First-principles data

With r²SCAN+rVV10 shifted to the HSE06 gap, we obtain for C22H18CuN2O18Yb2 (P-1) a direct optical absorption onset E_onset at 1 μm⁻¹ of 3.90 eV, a computed absorption onset relative to the band gap of 0.01 eV, a direct optical absorption onset E_onset at 10 μm⁻¹ of 3.90 eV, an absorption coefficient at 589 nm from direct transitions of 0.00 per μm and a limiting efficiency of a 0.5-micrometre-thick solar cell based on the direct absorption spectrum of 0.1 %.